| Formula | Case | Functional | Remark | Orientationally averaged effective hole mass (harmonic average) [m0] |
|---|---|---|---|---|
| β-sodium azide | +2% uniaxial strain along [11-20] | PBEsol+D3(BJ) | doubtful: the cells may differ in a second way, such as a distortion that only some of them made, so their differences needn't come from the stated change | 2.507 |